Simulation summary

an As dangling bond (backed by one As, one Ga and one In) near the interface of Al2O3 on As-terminated In0.5Ga0.5As(001), 1.4 Å into the In0.5Ga0.5As from interface 2, the lower As-terminated (001) face of In0.5Ga0.5As against Al2O3, total charge 0, reaction: among the atoms of As• + H2S, a step that forms As-S | r2SCAN+rVV10 (remark: one path at one site in one model; not checked against measurements) | E_FS − E(DB⁰) − E(H2S, gas): -0.85 eV